Calculated properties

monoclinic PdNiAs4 (P21/c)
functional: r2SCAN
electrons per atom (filled shells, As 4p): 3.4
band centre from the Fermi level (filled shells, As 4p): -3.45 eV

hexagonal RhY2Si3 (P6/mmm)
functional: r2SCAN
field gradient Vzz (Rh): 12.1 ×10²¹ V/m²
field gradient's asymmetry (Rh): 0.00
field gradient Vzz (Si): -2.04 ×10²¹ V/m²
field gradient's asymmetry (Si): 0.37